| compound | space group | theory | remark | net magnetization [Bohr magnetons per atom] |
|---|---|---|---|---|
| BaPdO2 | Cmcm | r²SCAN | - | 0.00 |
| Mo₃B₂ | Cmmm | PBEsol | - | 0.00 |
| KNaNiF₆ | F-43m | r²SCAN+U | - | 0.00 |
| NiTa₂Te₅ | Cmcm | r²SCAN+rVV10 | - | 0.00 |
| RhCuGaAl | Cmme | r²SCAN | - | 0.00 |
| Zr₃VBe₃Si₃ | Amm2 | r²SCAN | the magnetic order is undecided | 0.06 |
| SrGa₂As₂ | P6₃/mmc | r²SCAN | - | 0.00 |
| Ni₃Be₂Si₂ | R-3m | r²SCAN | - | 0.00 |
| ScSnH | P-6m2 | r²SCAN | - | 0.00 |
| Sc2MoN4 | Fd-3m | r²SCAN | - | 0.00 |
| Ag2Sn | Pnma | r²SCAN | - | 0.00 |
| Ca₂RhH₄ | I4/mmm | r²SCAN | - | 0.00 |
| PdAl | P213 | r²SCAN | - | 0.00 |
| InTa(PO₄)₂ | P2₁/c | r²SCAN | - | 0.00 |
| Zn₂H₃(BF₄) | C2 | HSE06+D3 | - | 0.00 |
| PmRu₂P₂ | I4/mmm | r²SCAN | 4f moments left out | 0.00 |
| LiNbB₄ | Pmmm | r²SCAN | - | 0.00 |
| BiSbTe | P4/nmm | r²SCAN+rVV10 | - | 0.00 |
| ScInTe2 | R-3m | r²SCAN | - | 0.00 |
| BN | P6₃mc | optB86b-vdW | - | 0.00 |
| Zr4C3H | R-3m | r²SCAN | - | 0.08 |
| ordered RbHg₀.₅Zn₀.₅P | Imm2 | r²SCAN+rVV10 | - | 0.00 |
| MoO3 | P4/nmm | r²SCAN+D4 | - | 0.00 |
| MgNi₂Be₃ | P6/mmm | r²SCAN | - | 0.00 |
| ScPtAl | Pnma | r²SCAN | - | 0.00 |
| AgGaSe₂ | P-4m2 | r²SCAN+rVV10 | - | 0.00 |
| BaPdBr₆ | P312 | rev-vdW-DF2 | - | 0.00 |
| SrMgSn₂O₆ | P-31m | HSE06 | - | 0.00 |
| Lu₂InC | P6₃/mmc | r²SCAN | - | 0.00 |
| NbFeCo₂ | P4/mmm | PBE | - | 0.43 |
| PdIn₂Te₃ | P-3m1 | PBEsol | - | 0.00 |
| ScCl₃ | P6₃/mmc | HSE06+D3 | - | 0.00 |